First-principles data

With HSE06, we obtain for NaFeSnO4 (Pmc21) a largest local moment of 4.07 μB and a magnetization of 0.74 T.
With r2SCAN+U, we obtain for Ca2CoSbO6 (P21/c) a largest local moment of 3.03 μB, a magnetization of 0.00 T and a lowest energy among non-FM spin configurations, referenced to FM of -20.1 meV per magnetic atom.
With r2SCAN, we obtain for TbFe2GeN (Cmcm) (remark: 4f moments left out) a largest local moment of 2.38 μB, a magnetization of 0.00 T, a Fermi-level spin polarization magnitude of 0.00 % and a lowest energy among non-FM spin configurations, referenced to FM of -130 meV per magnetic atom.
With r2SCAN, we obtain for GdAl4 (Imma) a largest local moment of 7.16 μB, a magnetization of 0.00 T, a Fermi-level spin polarization magnitude of 0.00 % and a lowest energy among non-FM spin configurations, referenced to FM of -34 meV per magnetic atom.
With r2SCAN, we obtain for UCr2Al20 (Fd-3m) a largest local moment of 2.12 μB, a magnetization of 0.18 T, a Fermi-level spin polarization magnitude of 18 % and a lowest energy among non-FM spin configurations, referenced to FM of 11 meV per magnetic atom.
With r2SCAN+U, we obtain for Sr12Co5SnSi12O42 (P1) (remark: the magnetic order is undecided) a largest local moment of 2.52 μB, a magnetization of 0.03 T and a lowest energy among non-FM spin configurations, referenced to FM of -2 meV per magnetic atom.
Calculations on PdAl31O48 (R3) with r2SCAN (remark: the magnetic order is undecided) yield a largest local moment of 0.56 μB, a magnetization of 0.02 T and a lowest energy among non-FM spin configurations, referenced to FM of 0.0 meV per magnetic atom.
Calculations on Fe5Pd7 (P4/mmm) with r2SCAN yield a largest local moment of 3.53 μB, a magnetization of 1.28 T, a Fermi-level spin polarization magnitude of 56 % and a lowest energy among non-FM spin configurations, referenced to FM of 34 meV per magnetic atom.
Calculations on Hf15TaO32 (P1) with r2SCAN (remark: the magnetic order is undecided) yield a largest local moment of 0.34 μB, a magnetization of 0.02 T and a lowest energy among non-FM spin configurations, referenced to FM of -1 meV per magnetic atom.
With r2SCAN+rVV10, we obtain for NaCl-type GdSb a largest local moment of 7.08 μB, a magnetization of 0.00 T, a Fermi-level spin polarization magnitude of 0.00 % and a lowest energy among non-FM spin configurations, referenced to FM of -8 meV per magnetic atom.
Calculations on CeGa3 (P63/mmc) with r2SCAN yield a largest local moment of 0.81 μB, a magnetization of 0.00 T, a Fermi-level spin polarization magnitude of 0.00 % and a lowest energy among non-FM spin configurations, referenced to FM of -8 meV per magnetic atom.
Calculations on Tl3GdI6 (C2) with r2SCAN (remark: the magnetic order is undecided) yield a largest local moment of 7.01 μB, a magnetization of 0.17 T and a lowest energy among non-FM spin configurations, referenced to FM of 0.0 meV per magnetic atom.